Calculated properties

According to GGA-PBE, MoFeMnO₆ (I2₁2₁2₁, orthorhombic) has a largest atomic moment of 3.19 μB, a magnetisation of 0.00 T and a lead of parallel spins over the best other order of -308 meV per magnetic atom.
At the r²SCAN level, Mn₄Si (R-3m, rhombohedral) shows a largest atomic moment of 3.61 μB, a magnetisation of 0.00 T, a size of the spin polarisation at Fermi level of 0.0 % and a lead of parallel spins over the best other order of -174 meV per magnetic atom.
According to r2SCAN+U, CoMn₂O₄ (cobalt manganite) (Cm, monoclinic) has a largest atomic moment of 3.96 μB, a magnetisation of 0.77 T and a lead of parallel spins over the best other order of -36 meV per magnetic atom. Experiment gives CoMn2O4 (spinel) a saturation moment per atom of 0.014 μB (4 K).
According to r²SCAN, CsNaMn4P4 (P-3m1) has a largest atomic moment of 3.62 μB, a magnetisation of 0.00 T, a size of the spin polarisation at Fermi level of 0.0 % and a lead of parallel spins over the best other order of -237 meV per magnetic atom.
At the r2SCAN+rVV10 level, NaBiNi2O6 (P312) shows a largest atomic moment of 1.56 μB, a magnetisation of 0.00 T and a lead of parallel spins over the best other order of -4 meV per magnetic atom.
At the GGA-PBE level, PdEuTe (P6₃/mmc, hexagonal) shows a largest atomic moment of 6.86 μB, a magnetisation of 1.06 T, a size of the spin polarisation at Fermi level of 98 % and a lead of parallel spins over the best other order of 8 meV per magnetic atom.
According to r²SCAN, VMn2Sb3 (P63/mcm) has a largest atomic moment of 3.95 μB, a magnetisation of 0.88 T, a size of the spin polarisation at Fermi level of 45 % and a lead of parallel spins over the best other order of 10 meV per magnetic atom.
According to r²SCAN, ReCaF₆ (R-3, rhombohedral) has a largest atomic moment of 1.49 μB, a magnetisation of 0.00 T and a lead of parallel spins over the best other order of -1 meV per magnetic atom.